Bi2Cs5At in I4/mcm | r2SCAN+rVV10 | mean Bader basin volume (Cs) 44.3 Å³ | mean Bader basin volume (Bi) 64.9 Å³ | mean Bader basin volume (At) 65.5 Å³
Au2Y3Ge4 in C2/m | DFT-r2SCAN | mean Bader basin volume (Y) 16.1 Å³ | mean Bader basin volume (Au) 26.9 Å³ | mean Bader basin volume (Ge) 22.5 Å³
Sn2IrSc in Cmcm | DFT-r2SCAN | mean Bader basin volume (Sc) 12.3 Å³ | mean Bader basin volume (Ir) 25.0 Å³ | mean Bader basin volume (Sn) 22.2 Å³
CoSi3P3 in P21 | DFT-r2SCAN | mean Bader basin volume (Co) 12.2 Å³ | mean Bader basin volume (Si) 10.6 Å³ | mean Bader basin volume (P) 21.1 Å³
Ti5KS8 in C2/m | DFT-r2SCAN | mean Bader basin volume (K) 21.0 Å³ | mean Bader basin volume (Ti) 9.3 Å³ | mean Bader basin volume (S) 24.6 Å³
Ir3Rh2S8 in C2/m | DFT-r2SCAN | mean Bader basin volume (Rh) 15.3 Å³ | mean Bader basin volume (Ir) 15.1 Å³ | mean Bader basin volume (S) 18.1 Å³
Hf2InB in R-3m | DFT-r2SCAN | mean Bader basin volume (Hf) 15.0 Å³ | mean Bader basin volume (In) 29.4 Å³ | mean Bader basin volume (B) 16.2 Å³
V12CrSi3 in Pmmm | DFT-r2SCAN | mean Bader basin volume (V) 11.4 Å³ | mean Bader basin volume (Cr) 15.0 Å³ | mean Bader basin volume (Si) 17.7 Å³
SnRhTa in F-43m | DFT-r2SCAN | mean Bader basin volume (Ta) 16.1 Å³ | mean Bader basin volume (Rh) 21.4 Å³ | mean Bader basin volume (Sn) 20.8 Å³
C30H28N2NiS4 in P-1 | r2SCAN+rVV10 | mean Bader basin volume (N) 10.7 Å³ | mean Bader basin volume (H) 6.6 Å³ | mean Bader basin volume (Ni) 12.3 Å³ | mean Bader basin volume (C) 10.7 Å³ | mean Bader basin volume (S) 28.1 Å³
Fe5Ni6Ga in Immm | DFT-r2SCAN | mean Bader basin volume (Fe) 10.7 Å³ | mean Bader basin volume (Ni) 11.8 Å³ | mean Bader basin volume (Ga) 11.7 Å³
VTiNaCl6 in C2/c | r2SCAN+U | mean Bader basin volume (Na) 9.6 Å³ | mean Bader basin volume (Ti) 9.6 Å³ | mean Bader basin volume (V) 11.3 Å³ | mean Bader basin volume (Cl) 30.3 Å³
Y3AsS6 in Cmc21 | DFT-r2SCAN | mean Bader basin volume (Y) 14.8 Å³ | mean Bader basin volume (As) 20.1 Å³ | mean Bader basin volume (S) 29.0 Å³
TcCs2OBr5 in I4mm | r2SCAN+rVV10 | mean Bader basin volume (Cs) 37.1 Å³ | mean Bader basin volume (Tc) 12.9 Å³ | mean Bader basin volume (O) 19.6 Å³ | mean Bader basin volume (Br) 36.1 Å³
NbCoIrGa in I-4m2 | DFT-r2SCAN | mean Bader basin volume (Nb) 12.3 Å³ | mean Bader basin volume (Co) 12.2 Å³ | mean Bader basin volume (Ir) 19.4 Å³ | mean Bader basin volume (Ga) 12.1 Å³
HgSr2O2I2 in C2/m | r2SCAN+rVV10 | mean Bader basin volume (Sr) 18.9 Å³ | mean Bader basin volume (Hg) 23.2 Å³ | mean Bader basin volume (O) 15.8 Å³ | mean Bader basin volume (I) 44.0 Å³
Ga2Ru2Mg in P4/mbm | DFT-r2SCAN | mean Bader basin volume (Mg) 6.1 Å³ | mean Bader basin volume (Ru) 20.3 Å³ | mean Bader basin volume (Ga) 14.1 Å³
Mo4Bi2SrO16 in C2/c | DFT-r2SCAN | mean Bader basin volume (Sr) 18.0 Å³ | mean Bader basin volume (Bi) 16.5 Å³ | mean Bader basin volume (Mo) 9.8 Å³ | mean Bader basin volume (O) 14.4 Å³
TcBa2O4 in I4/mmm | DFT-r2SCAN | mean Bader basin volume (Ba) 22.9 Å³ | mean Bader basin volume (Tc) 10.3 Å³ | mean Bader basin volume (O) 13.1 Å³
PbNaRb2Br5 in Cmc21 | r2SCAN+rVV10 | mean Bader basin volume (Rb) 28.6 Å³ | mean Bader basin volume (Na) 10.2 Å³ | mean Bader basin volume (Pb) 25.9 Å³ | mean Bader basin volume (Br) 43.1 Å³
IrPdBr6 in C2/m | r2SCAN+rVV10 | mean Bader basin volume (Pd) 17.5 Å³ | mean Bader basin volume (Ir) 16.0 Å³ | mean Bader basin volume (Br) 30.1 Å³
Au2AgIn in I-4m2 | DFT-r2SCAN | mean Bader basin volume (Au) 20.3 Å³ | mean Bader basin volume (Ag) 16.6 Å³ | mean Bader basin volume (In) 16.2 Å³
VAlLa2O6 in P21/c | r2SCAN+U | mean Bader basin volume (La) 17.1 Å³ | mean Bader basin volume (Al) 3.1 Å³ | mean Bader basin volume (V) 7.5 Å³ | mean Bader basin volume (O) 11.8 Å³
CaRhPtSi2 in I-4m2 | DFT-r2SCAN | mean Bader basin volume (Ca) 12.7 Å³ | mean Bader basin volume (Rh) 19.3 Å³ | mean Bader basin volume (Pt) 22.9 Å³ | mean Bader basin volume (Si) 14.6 Å³
MnNb2Ta in I4/mmm | DFT-r2SCAN | mean Bader basin volume (Ta) 17.1 Å³ | mean Bader basin volume (Nb) 16.3 Å³ | mean Bader basin volume (Mn) 14.8 Å³
Ir2NiGa in Fm-3m | DFT-r2SCAN | mean Bader basin volume (Ir) 16.9 Å³ | mean Bader basin volume (Ni) 9.4 Å³ | mean Bader basin volume (Ga) 9.5 Å³
ordered Ta1.5Nb1.5Sn in Pmm2 | DFT-r2SCAN | mean Bader basin volume (Ta) 18.1 Å³ | mean Bader basin volume (Nb) 17.0 Å³ | mean Bader basin volume (Sn) 21.7 Å³
Ga2Ba5 in Ibam | DFT-r2SCAN | mean Bader basin volume (Ba) 36.5 Å³ | mean Bader basin volume (Ga) 55.5 Å³
MgCo4Ga5 in P4/mmm | DFT-r2SCAN | mean Bader basin volume (Mg) 6.5 Å³ | mean Bader basin volume (Co) 12.1 Å³ | mean Bader basin volume (Ga) 14.9 Å³
AlGaHf in Imma | DFT-r2SCAN | mean Bader basin volume (Hf) 17.2 Å³ | mean Bader basin volume (Ga) 20.2 Å³ | mean Bader basin volume (Al) 12.7 Å³
AgYSrF6 in P-31c | DFT-r2SCAN | mean Bader basin volume (Ag) 20.8 Å³ | mean Bader basin volume (Sr) 17.8 Å³ | mean Bader basin volume (Y) 12.3 Å³ | mean Bader basin volume (F) 17.7 Å³
CoBa4I2O12 in R-3m | DFT-r2SCAN | mean Bader basin volume (Ba) 21.7 Å³ | mean Bader basin volume (Co) 9.3 Å³ | mean Bader basin volume (I) 8.4 Å³ | mean Bader basin volume (O) 13.0 Å³